Q: What does MS1 give for ZrSnPtSe4S2 (Cm) (remark: doubtful: it includes the strain energy of another functional's geometry)?
A: The ΔE_mix vs. Cm ZrSnPtS₆ and Cm ZrSnPtSe₆ is -0.452 meV per atom.